{"formula": "Nd3WO6(BO3)", "sg": "P63", "xc": "r2SCAN", "remark": "without LO-TO splitting", "highest optical phonon frequency at Γ [cm⁻¹]": 1314}
{"formula": "YAlSe3", "sg": "Ama2", "xc": "r²SCAN+rVV10", "remark": "without LO-TO splitting", "highest optical phonon frequency at Γ [cm⁻¹]": 399}
{"formula": "RbPaF₆", "sg": "Cmme", "xc": "r²SCAN+rVV10", "remark": "has imaginary modes; without LO-TO splitting", "highest optical phonon frequency at Γ [cm⁻¹]": 566}
{"formula": "La₃ZrSb₅", "sg": "P6₃/mcm", "xc": "r²SCAN+rVV10", "remark": "without LO-TO splitting", "highest optical phonon frequency at Γ [cm⁻¹]": 224}
{"formula": "CaGa2As2", "sg": "R-3m", "xc": "r2SCAN", "remark": "without LO-TO splitting", "highest optical phonon frequency at Γ [cm⁻¹]": 281}
{"formula": "TmH₂", "sg": "Fm-3m", "xc": "r2SCAN", "remark": "without LO-TO splitting", "highest optical phonon frequency at Γ [cm⁻¹]": 1205}
{"formula": "Rb2Ni3S4", "sg": "Fmmm", "xc": "r2SCAN", "remark": "without LO-TO splitting", "highest optical phonon frequency at Γ [cm⁻¹]": 376}
{"formula": "CaRu3O12", "sg": "R3c", "xc": "r2SCAN", "remark": "has imaginary modes; without LO-TO splitting", "highest optical phonon frequency at Γ [cm⁻¹]": 972}
{"formula": "SrB₅O₇F₃", "sg": "Cmc2₁", "xc": "r2SCAN", "remark": "without LO-TO splitting", "highest optical phonon frequency at Γ [cm⁻¹]": 1460}
{"formula": "Mg3Cu2Zn2P4", "sg": "P-3m1", "xc": "r2SCAN", "remark": "without LO-TO splitting", "highest optical phonon frequency at Γ [cm⁻¹]": 324}
{"formula": "TlTmSe2", "sg": "R-3m", "xc": "r²SCAN+rVV10", "remark": "without LO-TO splitting", "highest optical phonon frequency at Γ [cm⁻¹]": 171}
{"formula": "Ca6P3N", "sg": "R-3", "xc": "r²SCAN+rVV10", "remark": "without LO-TO splitting", "highest optical phonon frequency at Γ [cm⁻¹]": 387}